Computed values

Sn3TiO8 (Immm, #71), substitutional aluminum on the tin site (site 2 of 2), 16.7% Al; AM05; calculated largest eigenvalue gap in the neighborhood of the Fermi level: 1.689 eV; calculated electronic gap between occupied and empty levels: 0.000 eV
Ti2HfN3 (P-3m1, #164); PBE; D(E) averaged from about 0.4 eV below to about 0.4 eV above E_F: 0.360 states/eV per atom
Au (Fm-3m), Cu substituting for Au, 1 in 27; PBEsol (remark: doubtful); ΔE_sub: -0.04 eV
GeSi5 (C2/m, #12); MACE-MPA-0 (machine-learned potential); bulk modulus B_0: 83 GPa
MgCaF4 (Cmmm, #65), (0 1 0) slab, 10.7 Å film; HSE06@PBE; ionization energy: 9.83 eV
wurtzite ZnS (P63mc), Ga substituting for Zn, 25% Ga; LAK; calculated largest eigenvalue gap in the neighborhood of the Fermi level: 1.435 eV; calculated electronic gap between occupied and empty levels: 0.000 eV; vs observed: undoped ZnS (2H, P63mc): band gap 3.91 eV (2 K, gap at Gamma)
Sn3SiGe4 (P3m1, #156), substitutional indium on the silicon site, 1 in 4; PET-OMat-S (machine-learned potential); ΔE_sub: -0.14 eV
AlGaPAs (P3m1, #156), substitutional indium on the gallium site (next to 3 As and 1 P), 1 in 8; LDA (remark: doubtful: it includes the strain energy of another functional's geometry); ΔE_sub: 0.49 eV